Computed values

crystal & symmetry & system & theory & isotropic average of the lattice thermal conductivity κ$_{l}$ at room temperature from MLP-based BTE calculations [W/mK] & lattice thermal conductivity along the most conductive direction at room temperature from the Boltzmann transport equation with a machine-learned potential [W/mK] & lattice thermal conductivity along the least conductive direction at room temperature (BTE, machine-learned potential) [W/mK] & max/min LTC anisotropy at room temperature (MLIP-BTE) & mean phonon thermal conductivity κ$_{ph}$ at room temperature for isotopically pure material (Boltzmann transport, machine-learned force field) [W/mK] & avg. phonon linewidth/frequency (300 K, BTE, ML potential) [%] \\
\hline
tetragonal KAlSe$_{2}$ & I4/mcm & temperature: 300 & Boltzmann equation in PET-MAD, on a structure that the potential relaxed and DFT didn't & 2.59 & 5.33 & 1.22 & 4.36 & 2.63 & 2.1 \\
trigonal Na$_{2}$Nb$_{2}$TeS$_{3}$ & P3m1 & temperature: 300 & Boltzmann equation in PET-MAD, on a structure that the potential relaxed and DFT didn't & 7.20 & 10.08 & 1.44 & 7.00 & 7.32 & 1.1 \\